Calculated properties

Ru(0001) surface with a 1/4 ML p(2×2) oxygen adlayer in hcp hollow sites, surface Ru atom (bonded to H, O and 9 Ru, and to Si of the adsorbate; 1.0 Å below the adsorbate-free surface's top heavy atom) beside intact adsorbed SiH2(NEt2)2, θ = 0.57 nm⁻² / RPBE ΔSCF on r2SCAN+rVV10 geometries (remark: its lab check passed, but had no case like this; partly dissociated, with a bond stretched by over 18%; at best metastable, as a reacted form is lower; a bond of the surface opens) / Ru 3d5/2 BE (vs. E_F, one-point calibration to experiment) 280.16 eV / Ru 3d5/2 CLS relative to the substrate component 0.16 eV
4H-silicon carbide, ruthenium at an interstitial site (Ru(i)), 4H polytype, charge -1, spin 1/2, about C1 symmetry, nucleus: Si with 4 C at 1.86 to 2.01 Å and 1 Ru at 2.28 Å, 2.28 Å from the atom with the most spin / HSE06 (remark: the isotropic part lacks core polarization) / ²⁹Si isotropic hyperfine coupling constant 15.1 MHz / axial spin-dipolar term b of the ²⁹Si A-tensor (A∥ = a_iso + 2b) -0.71 MHz
interstitial fluorine in amorphous Ga2O3 / r2SCAN (remark: a learned potential made the glass; not checked against measurements; a lower hop is often missed; one hop doesn't show how mobile it is) / σ_site of the lowest single-jump barrier for F migration, charge -1 0.45 eV
silicon (Fd-3m), substitutional Be on the Si site at the 90° Shockley partial dislocation, Burgers vector 1/6⟨112⟩, line along ⟨110⟩, glide plane (111), core structure: glide set, with the double-period reconstruction, one defect per 15.4 Å of line / r2SCAN (remark: this method missed its lab check) / defect–dislocation interaction energy, attraction counted as positive, Fermi energy 0.07 eV above the valence band edge 0.72 eV / defect–dislocation interaction energy, attraction counted as positive, Fermi energy 0.59 eV above the valence band edge 0.29 eV